With PBEsol, we obtain for tetragonal NbPt (space group P4/nmm) (in the WPt lattice) a density of states N(E) averaged over approximately EF ± 0.2 eV of 0.593 states/eV per atom, a mean Fermi velocity ⟨vF⟩ of 5.180 10⁵ m/s, a direction-averaged ωp of 5.955 eV, an in-plane Drude plasma frequency of 6.323 eV, a Drude plasma energy ħω_p along the c axis of 5.142 eV and a directionally averaged resistivity–mean free path product of 8.638 10⁻¹⁶ Ω m².
Calculations on orthorhombic PtZn3 (space group Pmm2) with r²SCAN+SOC yield a density of states N(E) averaged over approximately EF ± 0.2 eV of 0.296 states/eV per atom and a mean Fermi velocity ⟨vF⟩ of 9.069 10⁵ m/s.